- hafnium nitride (Hf3N2) (No. 160), (11-20) slab, t_film = 9.6 Å: GGA-PBE DOS near EF (about ±0.2 eV) 0.615 states/eV per atom
- ordered Ge0.25Si0.75O2(100) surface (No. 65), t_film = 9.1 Å: GGA-PBE specific surface energy 1.13 J/m²